Calculated properties

We ran DFT-r2SCAN on Nb6Si (space group C2/m) and found that its crystal density is 7.91 g/cm³, its decomposition energy (negative if stable) is 52 meV atom⁻¹, its E_coh per atom is 6.41 eV per atom and its DOS at the Fermi level is 0.86 per eV per atom.
When Nd2Tb4O9 (space group P2/m) is calculated with DFT-r2SCAN, the crystal density is 8.26 g/cm³.